Simulation summary

Calculations on tetragonal TiCuRbN₂ (space group P-4m2) (-0.8% equibiaxial strain in (110)) with PBEsol yield a volume of 16.2 Å³/atom.
Calculations on monoclinic SnSiO₄ (space group C2) with PBE yield a volume of 18.8 Å³/atom.
Calculations on NbNBr (space group Pmn21) (+0.5% uniaxial strain along [100]) with rev-vdW-DF2 yield a volume of 21.5 Å³/atom.
With MACE-MPA-0 (machine-learned potential), we obtain for tetragonal VZrHfN₃ (space group I4mm) a volume of 11.1 Å³/atom.
With LDA, we obtain for monoclinic Pb₄S₃Te (space group Cm) (remark: doubtful) a volume of 33.1 Å³/atom.
With PBE, we obtain for GaAlSb2 (space group R3m) a volume of 30.3 Å³/atom.
With PBEsol, we obtain for monoclinic Ni₂Co₄Ru (space group Cm) (-0.8% equibiaxial strain in (010)) a volume of 10.7 Å³/atom.
Calculations on orthorhombic Ti₃HfO₈ (space group Immm) (+2.25% equibiaxial strain in (001)) with PET-OMat-S (machine-learned potential) yield a volume of 11.6 Å³/atom.